Calculated properties

DFT-LDA run on orthorhombic B2CaIr2 in Fddd, no. 70 (remark: doubtful: it includes the strain energy of another functional's geometry) finished: formation energy = -0.66 eV per atom
HSEsol run on orthorhombic InSnZr in Cmcm, no. 63, (001) surface plane, slab thickness = 6.2 Å finished: density of states within about 0.2 eV of the Fermi level = 0.561 states/eV per atom
DFT-LDA run on monoclinic Cu2HgMg15Rh3 in C2/m, no. 12 (remark: doubtful: it includes the strain energy of another functional's geometry) finished: energy of mixing from Mg5RhCu and Mg5RhHg in the P4/mmm structure = 1.716 meV/atom
r2SCAN+SOC run on orthorhombic Pt3Ti2 in Cmcm, no. 63 finished: density of states within about 0.2 eV of the Fermi level = 0.587 states/eV per atom
DFT-LDA run on tetragonal CuRhSi2Zr in I-4m2, no. 119 finished: density of states within about 0.4 eV of the Fermi level = 0.492 states/eV per atom
HSE run on monoclinic Ba2BiLuO6 in C2/m, no. 12, substitutional silicon impurity at the bismuth site, substitution level 1/4 finished: substitution energy = -2.72 eV
GGA-PBEsol run on Mg5CdSSe5 in P31m finished: mean electron effective mass = 0.18 electron masses
HISS run on ZrCd in P4/nmm, (100) surface, 9.2 Å film finished: theoretical band gap = 0.00 eV
GGA-PBEsol run on rhombohedral NPdTi2 in R-3m, no. 166 (remark: without LO-TO splitting) finished: highest zone-center phonon frequency = 613 cm⁻¹
r²SCAN run on trigonal HgPSb in P3m1, no. 156, substitutional bismuth impurity at the antimony site, substitution level 1/9 finished: density of states within about 0.4 eV of the Fermi level = 0.285 states/eV per atom
HSE run on monoclinic AlBTa in C2/c, no. 15, substitutional gallium impurity at the boron site, substitution level 1/10 finished: density of states within about 0.4 eV of the Fermi level = 0.270 states/eV per atom
HSEsol run on monoclinic S2Sb in C2/m, no. 12, sheet, 2 layers thick finished: theoretical band gap = 1.89 eV